[r2SCAN] dichromium phosphide (Cr2P) [No. 62], (101) surface: work function = 4.25 eV
[r2SCAN] Zr2AlN MAX phase, (10-11) surface: work function = 3.86 eV